Compound, Space group, Method, Atomic volume [Å³/atom]
TaNb2Se6H3, Cm, HSE06+D3, 16.7
AuTa2Si, "P4/mmm, no. 123", rVV10, 16.9